DFT results

Formula  Space group  Case  Theory  Remark  Result
Ta2MoO8  Cmm2  +4.5% shear strain between [010] and [001]  HSE06@PBE  doubtful: the cells may differ in a second way, such as a distortion that only some of them made, so their differences needn't come from the stated change  calculated smallest direct gap 3.240 eV
In3Al2PSb4  C2, monoclinic  -  DFT (PBEsol)  -  calculated smallest direct gap 0.433 eV
Pb3GeO8  P2, monoclinic  -  M06-2X  -  calculated smallest direct gap 4.073 eV
inverse perovskite Ca3SnO  -  under biaxial strain of +0.75% in the (110) plane  OFR2  doubtful: the gap is so narrow that the bands may be crossed or inverted  calculated smallest direct gap 0.086 eV
GaAl2B2P4N  Imm2, orthorhombic  -  r2SCAN meta-GGA  -  calculated smallest direct gap 0.973 eV
Ag3BiO4  I-42m, tetragonal  in the unit cell of Ag3NbO4  M06-2X  -  calculated smallest direct gap 2.655 eV
MgCd4Zn3Te8  P3m1, trigonal  -  GW (G₀W₀@PBE)  -  calculated smallest direct gap 1.563 eV
ZnLuAlSe4  I-4, tetragonal  -  DSH  -  calculated smallest direct gap 4.099 eV
pearl ash  P21/m, monoclinic  in the unit cell of Ag2CO3  HSE06 hybrid DFT  -  calculated smallest direct gap 7.172 eV
PdTe2Br6  P-1, triclinic  -  HSE06+D3(BJ)  -  calculated smallest direct gap 2.310 eV; hole mass (harmonic mean over directions) 1.333 m_e
Cl  Pbca  at 4 GPa  HSE06+D3  -  calculated smallest direct gap 3.597 eV; hole mass (harmonic mean over directions) 1.953 m_e
zinc metagermanate ilmenite  -  under +4.5% shear between [1-100] and [0001]  SOGGA11-X  -  calculated smallest direct gap 6.771 eV
Ge7Si  P-4m2  -2.4% biaxial strain in the (001) plane  GW (G₀W₀@PBE)  -  calculated smallest direct gap 1.004 eV
Sn2Pb2HgS5  Cm, monoclinic  in the unit cell of Sn2Pb2HgSe5  HSE06 hybrid DFT  doubtful: a control may not isolate what it is meant to, or may not be quite as described  calculated smallest direct gap 0.914 eV
InB4N5  I-4  -  HSE06 hybrid DFT  -  calculated smallest direct gap 6.153 eV; hole mass (harmonic mean over directions) 0.867 m_e
C10H8N2S2  P21/c  at 3 GPa  HSE06+D3  -  calculated smallest direct gap 3.676 eV; hole mass (harmonic mean over directions) 1.016 m_e